Simulation summary

With r2SCAN+rVV10, we obtain for a self-trapped hole in Sc2CdSe4 in Fd-3m (remark: no self-trapped carrier was found) a trapping energy of 0.00 eV.

Calculations on a self-trapped electron in NbAg3Se2S2 in Cmm2 with r2SCAN+rVV10 (remark: no self-trapped carrier was found) yield a trapping energy of 0.00 eV.

Calculations on a self-trapped electron in ordered Cd0.5Zn0.5Te in I-42d with r2SCAN+rVV10 (remark: no self-trapped carrier was found) yield a trapping energy of 0.00 eV.

With DFT (r2SCAN), we obtain for a self-trapped hole in Zr2WO4(PO4)2 in Pbcn a trapping energy of 0.88 eV, a level above valence band of 2.23 eV and a distortion energy of 1.35 eV.

Calculations on a self-trapped hole in SrSb2F12 in P-1 with r2SCAN+rVV10 yield a trapping energy of 1.61 eV, a level above valence band of 4.35 eV and a distortion energy of 2.74 eV.

With r2SCAN+rVV10, we obtain for a self-trapped hole in AgMg2InTe4 in I-42m (remark: no self-trapped carrier was found) a trapping energy of 0.00 eV.

With DFT (r2SCAN), we obtain for a self-trapped electron in Mo3Y2O12 in P-42_1m a trapping energy of 0.67 eV, a level below conduction band of 1.84 eV, a distortion energy of 1.17 eV and a hopping barrier of 0.36 eV.

With r2SCAN+rVV10, we obtain for a self-trapped electron in LaSrSbTe in R3m (remark: no self-trapped carrier was found) a trapping energy of 0.00 eV.

Calculations on a self-trapped electron in MgGeO3 in Pbca with DFT (r2SCAN) (remark: no self-trapped carrier was found) yield a trapping energy of 0.00 eV.

Calculations on a self-trapped hole in BiCuW2O8 in P-1 with DFT (r2SCAN) (remark: no self-trapped carrier was found) yield a trapping energy of 0.00 eV.

With r2SCAN+rVV10, we obtain for a self-trapped hole in InTe in R3m (remark: no self-trapped carrier was found) a trapping energy of 0.00 eV.

Calculations on a self-trapped hole in niocalite NbCa7Si4O17F with DFT (r2SCAN) yield a trapping energy of 1.06 eV, a level above valence band of 2.55 eV and a distortion energy of 1.49 eV.

Calculations on a self-trapped electron in Zn3TeSe2 in Cc with r2SCAN+rVV10 (remark: no self-trapped carrier was found) yield a trapping energy of 0.00 eV.

With DFT (r2SCAN), we obtain for a self-trapped hole in MgCN2 in R-3m a trapping energy of 0.18 eV, a level above valence band of 1.34 eV, a distortion energy of 1.16 eV and a hopping barrier of 0.06 eV.

With DFT (r2SCAN), we obtain for a self-trapped hole in MgTeO4 in P2/c a trapping energy of 0.70 eV, a level above valence band of 1.85 eV, a distortion energy of 1.15 eV and a hopping barrier of 0.11 eV.

Calculations on a self-trapped hole in C6H7N3O3 in P2_12_12_1 with r2SCAN+rVV10 yield a trapping energy of 0.30 eV, a level above valence band of 1.13 eV, a distortion energy of 0.83 eV and a hopping barrier of 0.18 eV.